| Formula | Space group | Functional | Result |
|---|---|---|---|
| KAu2AsO4 | I222 | hybrid DFT (HSE06) | electron effective mass 0.50 m_e |
| γ-TiAl | P4/mmm | SCAN | volume 16.0 Å³/atom |